DFT results

Q: What does r2SCAN give for V<sub>Nb</sub><sup>0</sup> (5-fold site) in tetragonal BaNb<sub>5</sub>O<sub>8</sub> (P4/m) (28-atom host supercell)?
A: The density of states within about 0.4 eV of the Fermi level is 0.213 states/eV per atom.

Task: estimate the r2SCAN+SOC result for Ca<sub>Y</sub> in orthorhombic YRhPtSi<sub>2</sub> (Cmme) (1/6 substitution).
Answer: density of states within about 0.4 eV of the Fermi level 0.317 states/eV per atom